DFT results

ScHOSe (P21/m) by r2SCAN -> average distance from the Sc site to its 3 nearest neighbors 2.202 Å
monoclinic Na2Sc2S3Te (C2, monoclinic) by PBEsol -> average distance from the Sc site to its 3 nearest neighbors 2.422 Å